Simulation summary

a-InGaZnO (In:Ga:Zn = 1:1:2), Zn atom (neighbours O at 1.93, 1.94, 1.97 and 2.07 Å; nearest metal Zn at 2.87 Å; 2.25 Å from the defect) at interstitial H (charge +1; as a hydroxyl; nearest metals Zn at 2.2 Å, Zn at 2.5 Å, Zn at 2.5 Å, In at 2.7 Å and Zn at 3.1 Å) | HSE06 ΔSCF on r²SCAN geometries (remark: not checked against measurements; a learned potential made the glass; without the cell's charged background, about 0.2 eV higher per unit of positive charge) | zinc 2p core-level binding energy minus its mean value in the film without defects -0.14 eV
a-InGaZnO (In:Ga:Zn = 1:3:6), Zn atom (neighbours O at 1.91, 1.96 and 2.01 Å; H at 1.71 Å; nearest metal Zn at 2.89 Å; 1.71 Å from the defect) at interstitial H (charge -1; as H on metal; nearest metals Zn at 1.7 Å, In at 1.8 Å, In at 2.7 Å, Zn at 3.3 Å and In at 3.4 Å) | LAK ΔSCF on r²SCAN geometries (remark: not checked against measurements; a learned potential made the glass; usually not the lowest form at this charge; without the cell's charged background, about 0.2 eV higher per unit of positive charge) | zinc 2p core-level binding energy minus its mean value in the film without defects -0.10 eV
a-InGaZnO4 (low density, 5.24 g/cc), Zn atom (neighbours O at 1.87, 1.90 and 1.92 Å; nearest metal Ga at 3.15 Å; 2.96 Å from the defect) at an O vacancy (charge +2; the missing O was bonded to 1 In and 2 Zn; nearest metals Zn at 2.2 Å, In at 2.4 Å, Zn at 3.0 Å, Ga at 3.1 Å and Ga at 3.2 Å) | LAK ΔSCF on r²SCAN geometries (remark: not checked against measurements; a learned potential made the glass; without the cell's charged background, about 0.2 eV higher per unit of positive charge) | zinc 2p core-level binding energy minus its mean value in the film without defects 1.18 eV
amorphous Ga-Zn oxide (Ga:Zn = 1:5), metal atom (of those within 4 Å) whose 1s level changes most at an O vacancy (charge +2) | LAK ΔSCF on r²SCAN geometries (remark: not checked against measurements; a learned potential made the glass; without the cell's charged background, about 0.2 eV higher per unit of positive charge; some sites include a lasting rearrangement of the glass) | Zn 2p binding energy minus its mean value in the defect-free film (averaged over 7 Zn sites) 0.81 eV | Zn 2p CLS (min. of 7 Zn sites, site BE minus average Zn BE in the defect-free film) -0.13 eV | Zn 2p core-level shift (CLS) from the mean Zn 2p BE of the defect-free film, maximum across the 7 sites that are Zn 1.27 eV
amorphous In-Ga-Zn oxide (In:Ga:Zn = 5:1:3), Zn atom (neighbours O at 1.90, 1.95, 1.95 and 2.06 Å; nearest metal In at 2.99 Å), defect-free, quenched sample 3 | LAK ΔSCF on r²SCAN geometries (remark: not checked against measurements; a learned potential made the glass) | zinc 2p core-level binding energy minus its mean value in the film without defects -0.14 eV
a-InGaZnO (In:Ga:Zn = 2:1:2), Zn atom (neighbours O at 1.93, 1.95, 1.95 and 2.05 Å; nearest metal Zn at 2.78 Å), quenched structure 4, no defects | HSE06 ΔSCF on r²SCAN geometries (remark: not checked against measurements; a learned potential made the glass) | zinc 2p core-level binding energy minus its mean value in the film without defects 0.09 eV
a-InGaZnO (In:Ga:Zn = 4:2:3), metal with a share of the trapped electrons at interstitial H (charge -1; with two electrons trapped on metals) | HSE06 ΔSCF on r²SCAN geometries (remark: not checked against measurements; a learned potential made the glass; without the cell's charged background, about 0.2 eV higher per unit of positive charge; most sites may ionize in a larger cell; some sites include a lasting rearrangement of the glass; most sites are probably less stable than at charge +1) | Zn 2p binding energy minus its mean value in the defect-free film (averaged over 5 Zn sites) -0.18 eV | Zn 2p CLS (min. of 5 Zn sites, site BE minus average Zn BE in the defect-free film) -0.49 eV | Zn 2p core-level shift (CLS) from the mean Zn 2p BE of the defect-free film, maximum across the 5 sites that are Zn 0.30 eV
elemental silicon-I, Al_Si–Zn_Si complex, charge -1, atom: Zn with 3 Si at 2.32 to 2.33 Å and 1 Al at 2.75 Å, part of the defect | r²SCAN ΔSCF (remark: such values missed their lab check, which had only other elements; one k-point can split like atoms by about 0.3 eV; less sure, as charge may have moved towards the hole) | Zn 2p core-level shift with respect to Zn_Si in the -2 charge state 1.01 eV | Zn 2p XPS shift due to final-state effects (referenced to zinc substituting for silicon in the -2 charge state) 0.11 eV
amorphous oxide of Ga and Zn in the atomic ratio 1:1, Zn atom (neighbours O at 1.95, 2.05 and 2.15 Å; H at 1.56 Å; nearest metal Ga at 3.05 Å; 1.56 Å from the defect) at an O vacancy holding two H (charge 0; as two H on metals; the missing O was bonded to 2 Ga and 2 Zn; nearest metals Ga at 1.9 Å, Zn at 2.3 Å, Zn at 2.7 Å, Zn at 3.0 Å and Ga at 3.0 Å) | HSE06 ΔSCF on r²SCAN geometries (remark: not checked against measurements; a learned potential made the glass) | zinc 2p core-level binding energy minus its mean value in the film without defects -0.19 eV
a-InGaZnO (In:Ga:Zn = 2:1:3), Zn atom (neighbours O at 1.91, 1.95 and 2.09 Å; H at 1.67 Å; nearest metal Zn at 2.91 Å; 1.67 Å from the defect) at interstitial H (charge -1; as H on metal; nearest metals Zn at 1.7 Å, In at 2.0 Å, Zn at 3.0 Å, In at 3.0 Å and Zn at 3.5 Å) | HSE06 ΔSCF on r²SCAN geometries (remark: not checked against measurements; a learned potential made the glass; usually not the lowest form at this charge; without the cell's charged background, about 0.2 eV higher per unit of positive charge) | zinc 2p core-level binding energy minus its mean value in the film without defects -0.39 eV
amorphous In-Ga-Zn oxide (In:Ga:Zn = 1:1:4), Zn atom (with a share of the trapped electrons; neighbours O at 1.96, 2.09 and 2.19 Å; nearest metal Ga at 2.57 Å; 1.72 Å from the defect) at an O vacancy (charge 0; the missing O was bonded to 1 In, 1 Ga and 2 Zn; nearest metals Ga at 1.6 Å, Zn at 1.7 Å, In at 2.4 Å, Zn at 2.6 Å and Zn at 3.3 Å) | r²SCAN ΔSCF (remark: not checked against measurements; a learned potential made the glass) | zinc 2p core-level binding energy minus its mean value in the film without defects 0.38 eV
amorphous Al2O3 on an amorphous InGaZn4O7 substrate, Zn atom (bonded to 3 O at 1.86 to 1.93 Å; 3.3 Å from the defect's centre; 1.6 Å into the amorphous InGaZn4O7 from the interface) at an O vacancy with 2 N in place of 2 O beside it (charge 0; 1.3 Å into the amorphous Al2O3 from the interface) in a stack | r²SCAN ΔSCF on HSE06 geometries (remark: atoms' shifts narrowly missed their lab check; one small model of the interface; includes a wider rearrangement of the stack; atoms move off their sites) | change in the same atom's Zn 2p binding energy on introducing the defect 0.33 eV
amorphous Al2O3 on an amorphous InGa3Zn2O8 substrate, Zn atom (bonded to 3 O at 1.87 to 1.98 Å; 3.3 Å into the amorphous InGa3Zn2O8 from the interface) in a stack | PBEsol ΔSCF on HSE06 geometries (remark: atoms' shifts narrowly missed their lab check; one small model of the interface) | Zn 2p binding energy shift relative to the average inside the amorphous InGa3Zn2O8 0.00 eV | initial-state contribution to the Zn 2p core-level shift relative to the mean line inside the amorphous InGa3Zn2O8 0.20 eV | final-state (relaxation) component of the Zn 2p chemical shift referenced to the mean peak position inside the amorphous InGa3Zn2O8 -0.20 eV
amorphous In-Zn oxide (In:Zn = 5:1), Zn atom (neighbours O at 1.89, 1.92, 2.00 and 2.01 Å; nearest metal In at 2.93 Å), defect-free, quenched sample 2 | r²SCAN ΔSCF (remark: not checked against measurements; a learned potential made the glass) | zinc 2p core-level binding energy minus its mean value in the film without defects -0.01 eV
amorphous Ga-Zn oxide (Ga:Zn = 5:1), Zn atom (neighbours O at 1.91, 1.94, 1.98 and 2.04 Å; nearest metal Ga at 3.11 Å), defect-free, quenched sample 1 | HSE06 ΔSCF on r²SCAN geometries (remark: not checked against measurements; a learned potential made the glass) | zinc 2p core-level binding energy minus its mean value in the film without defects -0.24 eV
amorphous In-Ga-Zn oxide (In:Ga:Zn = 1:3:2), Zn atom (neighbours O at 1.91, 1.95 and 2.10 Å; H at 1.61 Å; nearest metal Ga at 2.99 Å; 1.61 Å from the defect) at interstitial H (charge -1; as H on metal; nearest metals Zn at 1.6 Å, In at 2.1 Å, Ga at 2.4 Å, Ga at 3.1 Å and Ga at 3.2 Å) | LAK ΔSCF on r²SCAN geometries (remark: not checked against measurements; a learned potential made the glass; usually not the lowest form at this charge; includes a lasting rearrangement of the glass; without the cell's charged background, about 0.2 eV higher per unit of positive charge) | zinc 2p core-level binding energy minus its mean value in the film without defects 0.09 eV
zincite (zinc monoxide), Ag_Zn–Zn_i complex, charge +1, atom: Zn with 4 O at 1.88 to 2.07 Å, 1 Ag at 2.40 Å and 3 Zn at 2.61 to 2.70 Å, part of the defect | r²SCAN ΔSCF (remark: such values missed their lab check, which had only other elements) | change in zinc 2p binding energy from its perfect-crystal value 1.13 eV | Zn 2p BE shift due to initial-state effects, relative to the perfect lattice 1.43 eV | final-state contribution to the Zn 2p core-level shift relative to the perfect crystal -0.30 eV
a-InGaZnO (In:Ga:Zn = 1:2:1), Zn atom (neighbours O at 1.86, 1.96, 2.05, 2.21 and 2.31 Å; nearest metal Ga at 2.84 Å), quenched structure 1, no defects | r²SCAN ΔSCF (remark: not checked against measurements; a learned potential made the glass) | zinc 2p core-level binding energy minus its mean value in the film without defects -0.16 eV
amorphous HfO2 on an amorphous In3GaZn2O8 substrate, Zn atom (bonded to 3 O at 1.85 to 1.93 Å; 2.9 Å from the defect's centre; 1.5 Å into the amorphous In3GaZn2O8 from the interface) at an O vacancy with added H (charge +3; 0.3 Å into the amorphous HfO2 from the interface) in a stack | PBEsol ΔSCF on HSE06 geometries (remark: atoms' shifts narrowly missed their lab check; one small model of the interface; includes a wider rearrangement of the stack; atoms move off their sites; the passivant doesn't stay bonded at the defect) | ΔE_B(Zn 2p) referenced to the average line position inside the a-In3GaZn2O8 layer without the defect 1.25 eV | Zn 2p core-level shift in the initial-state approximation, relative to the average for atoms inside the amorphous In3GaZn2O8 in the absence of the defect 1.48 eV | ΔBE(Zn 2p), final-state component, w.r.t. avg. BE inside defect-free a-In3GaZn2O8 -0.23 eV
a-InGaZnO (In:Ga:Zn = 5:1:6), Zn atom (neighbours O at 1.97, 2.00, 2.09 and 2.19 Å; H at 1.82 Å; nearest metal In at 3.02 Å; 1.82 Å from the defect) at an O vacancy holding two H (charge 0; as two H on metals; the missing O was bonded to 1 In and 3 Zn; nearest metals Zn at 1.9 Å, Zn at 1.9 Å, In at 2.1 Å, Zn at 2.2 Å and In at 3.6 Å) | r²SCAN ΔSCF (remark: not checked against measurements; a learned potential made the glass) | zinc 2p core-level binding energy minus its mean value in the film without defects -0.14 eV
a-InGaZnO (In:Ga:Zn = 4:1:1), Zn atom (neighbours O at 1.95, 1.99, 2.01 and 2.03 Å; nearest metal In at 3.09 Å), quenched structure 2, no defects | HSE06 ΔSCF on r²SCAN geometries (remark: not checked against measurements; a learned potential made the glass) | zinc 2p core-level binding energy minus its mean value in the film without defects 0.24 eV
amorphous oxide of In and Zn in the atomic ratio 1:5, Zn atom (neighbours O at 1.92, 1.98 and 2.00 Å; H at 1.71 Å; nearest metal Zn at 2.85 Å; 1.71 Å from the defect) at an O vacancy holding one H (charge +1; as H on metal; the missing O was bonded to 4 Zn; nearest metals Zn at 1.8 Å, Zn at 1.8 Å, Zn at 2.4 Å, Zn at 2.9 Å and Zn at 3.1 Å) | LAK ΔSCF on r²SCAN geometries (remark: not checked against measurements; a learned potential made the glass; without the cell's charged background, about 0.2 eV higher per unit of positive charge) | zinc 2p core-level binding energy minus its mean value in the film without defects -0.03 eV
a-InGaZnO (In:Ga:Zn = 2:1:1), Zn atom (neighbours O at 1.87, 1.91, 1.99 and 2.15 Å; nearest metal Ga at 3.10 Å; 1.85 Å from the defect) at an O vacancy (charge +2; the missing O was bonded to 1 In, 1 Ga and 2 Zn; nearest metals Zn at 1.9 Å, Ga at 2.0 Å, In at 2.0 Å, Zn at 2.7 Å and Zn at 3.7 Å) | r²SCAN ΔSCF (remark: not checked against measurements; a learned potential made the glass; includes a lasting rearrangement of the glass; without the cell's charged background, about 0.2 eV higher per unit of positive charge) | zinc 2p core-level binding energy minus its mean value in the film without defects 0.24 eV